We ran r²SCAN+rVV10 on monoclinic C10H14ClN5O4 in P2_1/m, no. 11 and found that its energy separation ΔE to the next valence band is 0.00 eV.